First-principles data

AgBi$_{5}$S$_{8}$ in C2/m, temperature: 600, bands: hse06, carriers: holes, doping: 19 by phonons at Γ and the response to a field (r²SCAN) -> effective polar optical phonon energy 25 meV
CaTaN$_{2}$ in R-3m by r²SCAN -> width of the transparency window above the lowest plasmon 0.00 eV, photon-energy span of the hyperbolic band 0.47 eV, metric chroma (C*) 2, color coordinate L* 57, CIE a* 2, b* color value (+ yellow, − blue) 0.0